First-principles data

InGaB2N4 [P-42m, tetragonal] was studied in DFT (PBE), where its mean electron effective mass equals 0.26 electron masses.
ZrSnHf2Si2O12 [C2] was studied in DFT-LDA, where its mean electron effective mass equals 0.89 electron masses.